Simulation summary

| Crystal | Symmetry | Case | Functional | Result |
|---|---|---|---|---|
| Cr3MoO12 | Cmmm | - | DFT-LDA | formation energy -1.75 eV/atom |
| orthorhombic SiGe | Pmm2, No. 25 | - | DFT (PBE) | lattice constant a 3.975 Å; lattice constant b 7.940 Å; lattice constant c 5.599 Å; density 3.785 g/cm³; mean distance to the nearest neighbour 2.405 Å; shortest distance from Si to another atom 2.375 Å |
| Sc3GaN4 | R-3m | on the lattice of Sc3InN4 | PBE0 | theoretical smallest direct gap 3.472 eV |
| hexagonal NbTiAlC | P$\bar{6}$m2, No. 187 | - | DFT-LDA | theoretical band gap 0.00 eV |